Computed values

compound  space group  case  theory  result
GePt₂Si  P2₁/m, No. 11  strained +1.12% in shear between [010] and [001]  PBE  mean distance to the closest neighbouring atom 2.457 Å; minimum first-shell distance around Ge 2.543 Å; maximum first-shell Ge–neighbour separation r_max 3.020 Å
TiN  Fm-3m  on the lattice of ZrN  LDA  mean distance to the closest neighbouring atom 2.265 Å; average distance from the Ti site to its 6 nearest neighbors 2.265 Å
BrOY  -  atomically thin sheet, using the SbOBr cell parameters  PBEsol  mean distance to the closest neighbouring atom 2.515 Å; thickness t measured between outermost atomic centres 5.557 Å; average distance from the Y site to its 4 nearest neighbors 2.202 Å
AlBi₃Ga₃P  Cm, No. 8  using the Ga₃AlPSb₃ cell parameters  PBE  mean distance to the closest neighbouring atom 2.524 Å; average distance from the Bi site to its 4 nearest neighbors 2.694 Å
HfSe₈Zr₃  C2/m, No. 12  strained +1.8% in shear between [100] and [010]  PBE  mean distance to the closest neighbouring atom 2.688 Å; minimum first-shell distance around Se 2.655 Å; maximum first-shell Se–neighbour separation r_max 3.045 Å
CdSTe₃Zn₃  Pm, No. 6  (001) plane strained biaxially by +2%, remaining dimensions unchanged  PBE  mean distance to the closest neighbouring atom 2.592 Å; minimum first-shell distance around Te 2.677 Å; maximum first-shell Te–neighbour separation r_max 2.892 Å
chalcopyrite CuInTe₂  -  (110) plane strained biaxially by +2.25%, remaining dimensions unchanged  PBE  mean distance to the closest neighbouring atom 2.707 Å; minimum first-shell distance around Te 2.645 Å; maximum first-shell Te–neighbour separation r_max 2.909 Å
STeZn₂  P4̄m2, No. 115  (110) plane strained biaxially by -2.25%, remaining dimensions unchanged  PBE  mean distance to the closest neighbouring atom 2.434 Å; minimum first-shell distance around Zn 2.383 Å; maximum first-shell Zn–neighbour separation r_max 2.590 Å